Simulation summary

crystal & space group & case & method & remark & result \\
\hline
RuO2 (ruthenium oxide) & P42/mnm & cleavage along the (110) plane, rutile structure, cleaved between atomic layers 0.70 Å apart, both surfaces O-terminated & r2SCAN & not checked against measurements & relaxed work of separation W_sep in the 1×1 surface cell (both surfaces combined) 2.81 J/m2 \\
Sb2Te3 & R-3m & cleavage on the (0001) plane, tetradymite structure, cut between atomic planes 2.98 Å apart, with Te outermost on both sides & rev-vdW-DF2 on rescaled r2SCAN+rVV10 geometries & not checked against measurements & relaxed work of separation W_sep in the 1×1 surface cell (both surfaces combined) 0.318 J/m2; unrelaxed work of separation (both surfaces combined) 0.317 J/m2; critical cleavage stress σc (rigid blocks, estimated at the separation where the r2SCAN+rVV10 stress peaks) 1.11 GPa \\